Simulation summary

formula, symmetry, functional, refractive index n_a (E ∥ a), refractive index n_b (E ∥ b), n_c
ZnBeTe₂, "Pmc2₁, orthorhombic", DFT (r2SCAN), 2.676, 2.697, 2.723